Calculated properties

With PET-OMAD-S (machine-learned potential), we obtain for GaAlAsBi [No. 156] a bulk modulus of 50 GPa. With PET-OMAD-S (machine-learned potential), we obtain for GeSiS₂Se₂ [No. 5] a bulk modulus of 19 GPa.